DFT results

At the HSE06 on r²SCAN geometries level, an O atom (bonded to 1 In, 1 Ga and 1 Zn; 2.65 Å from the defect) at an O vacancy with one H 2.3 Å away (charge -1; as H on metal; the missing O was bonded to 2 In and 1 Zn; the metals nearest to the vacant site are In at 1.6 Å, In at 1.8 Å, Zn at 2.3 Å, Zn at 2.8 Å and Zn at 3.3 Å) in amorphous phase of In-Ga-Zn-O with 2:1:2 cation stoichiometry (remark: such values missed their lab check; a learned potential made the glass; metals trap two of the electrons, and in HSE06 such forms are almost never as stable as charge +1) shows a ¹⁷O quadrupole coupling constant (C_Q) of 4.67 MHz.
According to LAK on r²SCAN geometries, an O atom (bonded to 1 In and 3 Zn; 2.91 Å from the defect) at an O vacancy with one H 2.7 Å away (charge -1; as H on metal; the missing O was bonded to 4 Zn; the metals nearest to the vacant site are Zn at 1.6 Å, Zn at 1.7 Å, Zn at 1.7 Å, Zn at 2.8 Å and Zn at 3.1 Å) in amorphous In-Zn-O with In:Zn = 1:5 (remark: such values missed their lab check; a learned potential made the glass; metals trap two of the electrons, and in HSE06 such forms are almost never as stable as charge +1) has a ¹⁷O quadrupole coupling constant (C_Q) of 4.91 MHz.
At the r²SCAN level, an O atom (bonded to 4 In; 2.98 Å from the defect) at an O vacancy with one H 2.5 Å away (charge -1; as H on metal; the missing O was bonded to 2 In, 1 Ga and 1 Zn; the metals nearest to the vacant site are In at 1.6 Å, Ga at 1.7 Å, Zn at 2.3 Å, In at 2.6 Å and In at 3.5 Å) in amorphous phase of In-Ga-Zn-O with 2:3:1 cation stoichiometry (remark: such values missed their lab check; a learned potential made the glass; metals trap two of the electrons, and in HSE06 such forms are almost never as stable as charge +1) shows a ¹⁷O quadrupole coupling constant (C_Q) of -2.28 MHz and an electric field gradient asymmetry parameter of 0.21.
According to LAK on r²SCAN geometries, an O atom (neighbours Ga at 1.82 Å (which has 4 O), Ga at 1.86 Å (4 O), Zn at 1.96 Å (4 O); 3.9 Å from the defect) at an O vacancy with one H 2.3 Å away (charge -1; as H on metal; the missing O was bonded to 2 Ga and 1 Zn; the metals nearest to the vacant site are Zn at 1.2 Å, Ga at 1.7 Å, Ga at 2.5 Å, Ga at 3.0 Å and Ga at 3.1 Å) in amorphous Ga-Zn-O with Ga:Zn = 2:1 (remark: such values missed their lab check; a learned potential made the glass; metals trap two of the electrons) has a ¹⁷O quadrupole coupling constant (C_Q) of 3.66 MHz and an electric field gradient asymmetry parameter of 0.44.
At the r²SCAN level, an O atom (bonded to 1 In and 2 Ga; 3.72 Å from the defect) at interstitial H (charge +1; as a hydroxyl; nearest metals Ga at 2.4 Å, Zn at 2.5 Å, In at 2.6 Å, In at 2.8 Å and Zn at 3.4 Å) in amorphous In-Ga-Zn oxide (In:Ga:Zn = 1:4:1) (remark: such values missed their lab check; a learned potential made the glass) shows a ¹⁷O quadrupole coupling constant (C_Q) of 6.04 MHz and an electric field gradient asymmetry parameter of 0.22.
According to LAK on r²SCAN geometries, an O atom (bonded to 3 In and 1 Zn; 2.85 Å from the defect) at an O vacancy holding one H (charge -1; as H on metal; the missing O was bonded to 2 In and 2 Zn; nearest metals In at 1.4 Å, In at 2.3 Å, Zn at 2.4 Å, Zn at 3.1 Å and Zn at 3.1 Å) in amorphous In-Ga-Zn oxide (In:Ga:Zn = 2:1:3) (remark: such values missed their lab check; a learned potential made the glass; it may ionize in a larger cell; metals trap two of the electrons, and in HSE06 such forms are almost never as stable as charge +1) has a ¹⁷O quadrupole coupling constant (C_Q) of 2.27 MHz.
According to HSE06 on r²SCAN geometries, an O atom (bonded to 1 In, 1 Ga and 2 Zn; 2.70 Å from the defect) at an O vacancy with one H 2.4 Å away (charge -1; as H on metal; the missing O was bonded to 2 In, 1 Ga and 1 Zn; the metals nearest to the vacant site are In at 1.7 Å, Ga at 1.9 Å, Zn at 2.3 Å, In at 2.6 Å and Zn at 3.4 Å) in amorphous phase of In-Ga-Zn-O with 1:3:6 cation stoichiometry (remark: such values missed their lab check; a learned potential made the glass; it may ionize in a larger cell; metals trap two of the electrons, and in HSE06 such forms are almost never as stable as charge +1) has a ¹⁷O quadrupole coupling constant (C_Q) of -3.14 MHz.
At the HSE06 on r²SCAN geometries level, an O atom (bonded to 2 In and 1 Ga; 3.92 Å from the defect) at interstitial H (charge +1; as a hydroxyl; nearest metals Ga at 2.3 Å, Ga at 2.4 Å, In at 2.5 Å, Ga at 3.0 Å and In at 3.0 Å) in amorphous In-Ga-O with In:Ga = 1:2 (remark: such values missed their lab check; a learned potential made the glass; the sign means little, as η is near 1) shows a ¹⁷O quadrupole coupling constant (C_Q) of 4.44 MHz.